formula  symmetry  case  method  distance from Mn to its nearest atom (in the bulk) [Å]  Löwdin charge of Mn (in the bulk) [e]
cubic Ta  Im-3m  Mn on Ta's site at the ⟨100⟩ edge dislocation, b = ⟨100⟩, ξ ∥ ⟨011⟩, (011) glide plane, defect repeated periodically every 9.3 Å along the line  PBEsol  2.73  0.34